At the rev-vdW-DF2//r2SCAN+rVV10 level, the reaction EtSH → C2H5S* + H* (EtSH = ethanethiol) on clean (0001) surface of ruthenium (simulation cell cross-section 1.01 nm²) (remark: not checked against measurements) shows an adsorbed-product state energy with respect to the isolated reactants of -3.01 eV.
At the r2SCAN+rVV10//rev-vdW-DF2 level, RuH(PF3)(a) → Ru(PF3)(a) + H(a) on the (110) face of CsCl-prototype RuSi terminated by both Ru and Si (remark: this method puts whole depositions too far uphill) shows a reaction energy at infinite separation of the adsorbed species of 0.54 eV.